DFT results

Calculations on Ag3Cu2AuIn2 (Pmm2) with r²SCAN+rVV10 (remark: doubtful: it includes the strain energy of another functional's geometry) yield a formation energy of 0.1 eV/atom.
Calculations on a neutral Ag-on-As antisite (next to 6 Ag and 3 Na) in Na3Sc3Ag6As4P2 (P321) (36-atom cell) with GGA-PBE yield a calculated gap between filled and empty levels of 0.000 eV.
Calculations on the (1 0 0) facet of NaAlSi (P4/nmm, No. 129) (4.1 Å slab) with r²SCAN (remark: doubtful: it includes the strain energy of another functional's geometry) yield a surface energy of 0.7 J/m2.
Calculations on a neutral missing Mn atom in pyrochlore In2Mn2O7 (44-site supercell) with GGA-PBE yield a net spin moment of the cell of 17 μB and a largest spin moment on one atom of 2.418 μB.
Calculations on a free-standing 2D crystal of Mo2SeS3 (Cm, No. 8) (2 monolayers) with HSE06@PBE (remark: doubtful) yield an ionization energy of 5.5 eV.
With LDA, we obtain for the (1 0 0) facet of Pd2GeSi (Pmn2_1, No. 31) (3.5 Å slab) a work function of 5.0 eV.
Calculations on an Al-for-Si substitution (site 9 of 9) in GeSi9 (R3m, No. 160) (sublattice concentration 1/36) with GGA-PBE (remark: doubtful: it includes the strain energy of another functional's geometry) yield a substitution energy of 0.9 eV.
Calculations on the (1 0 0) facet of CaCo2P2 (I4/mmm, No. 139) (5.7 Å slab) with CHGNet 0.3.0 (machine-learned potential) yield a surface energy of 1.0 J/m2.
Calculations on the (0001) facet of MoGaSi (P3_212, No. 153) (8.8 Å slab) with RPBE yield a density of states within about 0.2 eV of the Fermi level of 0.660 states/eV per atom.
Calculations on the (0 1 0) facet of Sb4Se3Te3 (C2/m, No. 12) (8.3 Å slab) with WC yield an electron affinity of 3.9 eV.
With GGA-PBE, we obtain for a neutral Si vacancy in ZrVSi (P4/nmm) (24-atom cell) a density of states within about 0.4 eV of the Fermi level of 0.741 states/eV per atom.
Calculations on Co3Ag (Pm-3m, No. 221) with MACE-MPA-0 (machine-learned potential) yield a bulk modulus of 167 GPa.